First-principles data

Br4KSb (space group C2/c)
functional: r²SCAN+rVV10 with independent particles and HSE06's gap, at long wavelengths
long-wavelength birefringence in the independent-particle approximation: 0.089
long-wavelength refractive index (IPA): 2.09

LuHfO3F (space group P21)
functional: r2SCAN
remark: without LO-TO splitting
highest-frequency Γ mode without LO–TO splitting: 712 1/cm